Compound	Symmetry	System	Method	Remark	Result
Ag3PTe4(100) surface	Pmn21	4.3 Å film	PBEsol	-	E_surf 0.41 J/m^2
Ta5B2Ge	Fmmm	Hf_Ta defect (4-fold site), 1 in 20	rMS-RPBEl	-	DOS near E_F (about ±0.4 eV) 0.383 states/eV per atom
Y5RhAu4	P4/mmm	-	HSE06	-	DOS near E_F (about ±0.4 eV) 0.498 states/eV per atom
ordered Sc2Al0.5In0.5Si2	P4/m	-	PBEsol	-	atomic volume 17.6 Å^3/atom
Pb2Cd2S3Te	Cm	(010) surface, 6.1 Å film	r2SCAN	doubtful: the cells may differ in a second way, such as a distortion that only some of them made, so their differences needn't come from the stated change	calculated minimum direct energy gap 2.227 eV
Ca2RuCuZn6	C2/m	-	r2SCAN	-	DOS near E_F (about ±0.4 eV) 0.399 states/eV per atom
GeSiCSn(100) surface	Pmm2	16.2 Å film	r2SCAN+SOC	-	DOS near E_F (about ±0.2 eV) 0.115 states/eV per atom
Ni2Cu	C2/c	(110) surface, 10.7 Å film	WC	-	magnetic moment 0.34 μB/atom
NbCo2Al3	P4/mmm	Zn_Al defect (8-fold site), 1 in 12	HSE06	-	ΔE_sub 1.17 eV
PdAs2O6	P-31m	(11-20) surface, 4.9 Å film	MACE-MPA-0 (machine-learned potential)	-	E_surf 0.44 J/m^2
Ti2InS(11-20) surface	R3m	6.7 Å film	HSE06	-	calculated E_gap 0.00 eV
CsRbTe	P4/nmm	-	HSE06	-	calculated largest eigenvalue gap in the neighborhood of the Fermi level 2.610 eV; calculated HOMO-LUMO gap 2.610 eV
FeNi6(10-11) surface	R-3	8.2 Å film	EAM (force field)	-	E_surf 2.06 J/m^2
Ti2NbSn	Ama2	Sn_Ti^× defect (site 2 of 2), 32-atom cell	PBEsol	-	DOS near E_F (about ±0.4 eV) 1.176 states/eV per atom
CdNiF4(010) surface	Cmmm	10.4 Å film	PBEsol+DMFT	-	highest long-lived on-site d-electron moment in the paramagnetic (PM) phase 1.939 μB; max. instantaneous d moment 1.955 μB
Hf3Ti4N7	I4mm	Zr substituting for Ti (site 4 of 4), 12.5% Zr	WC	-	DOS near E_F (about ±0.4 eV) 0.388 states/eV per atom
Tl8Al	C2/m	-	PET-MAD-S 1.6 (machine-learned potential)	doubtful: it relaxed to a cell whose proportions differ from the given one's by over 8%	atomic volume 29.4 Å^3/atom
Ba2Bi2S5	C2/m	-	PBEsol	-	atomic volume 29.4 Å^3/atom
Nb4Mn5Al	P4/mmm	(110) surface, 6.4 Å film	PBEsol	-	E_surf 2.63 J/m^2
Fe2CoNi4	I4/mmm	(110) surface, 3.5 Å film	PBEsol	-	DOS near E_F (about ±0.2 eV) 1.528 states/eV per atom; spin polarization near the Fermi level -72.73 %; highest spin magnetic moment among all atomic sites 2.893 μB
ordered Mg0.5Cd0.5O(010) surface	Pmmn	4.5 Å film	r2SCAN	-	CBM depth below vacuum 3.29 eV
Li7VN4	P42/nmc	Va_Li^× defect (next to 4 Li, 4 N and 2 V), 48-atom cell	r2SCAN	-	average outward breathing displacement of the defect's nearest neighbours -0.050 Å; maximum atomic displacement in the host lattice 0.200 Å
BaMnS2O8	R-3	neutral O vacancy (4-fold site), 36-atom cell	HSE06	-	average outward breathing displacement of the defect's nearest neighbours -0.205 Å; maximum atomic displacement in the host lattice 0.208 Å
ordered W0.5Mo0.5S2	Pc	2D sheet, 1 layer	r2SCAN+D3(BJ)	-	CBM depth below vacuum 4.15 eV
Sc6Ga2N(111) surface	Fm-3m	5.0 Å film	SOGGA	-	DOS near E_F (about ±0.2 eV) 1.353 states/eV per atom
Ni4CuAl5	P4/mmm	-	HSE06	doubtful: it includes the strain energy of another functional's geometry	ΔH_f -0.63 eV atom⁻¹
KBPO4F	Cc	v_P^× defect, 48-atom cell	GW (G0W0@r2SCAN)	doubtful	calculated largest eigenvalue gap in the neighborhood of the Fermi level 4.265 eV
A15 Nb3Sn	Pm-3n	Ti_Nb defect, 1 in 24	SevenNet-0 (machine-learned potential)	-	ΔE_sub -0.28 eV
HfSiO4	I41/amd	Re_Si defect, 25% Re	PBEsol	-	total spin magnetic moment of the cell 3 μB
Ti3Mo2Cu	P4/mmm	-	r2SCAN	-	DOS near E_F (about ±0.4 eV) 1.086 states/eV per atom
ordered CuIn0.5Al0.5SSe(100) surface	C2	8.3 Å film	r2SCAN	-	E_surf 0.97 J/m^2
Sc2TeS	P63/mmc	(11-20) surface, 3.8 Å film	r2SCAN	-	DOS near E_F (about ±0.4 eV) 0.706 states/eV per atom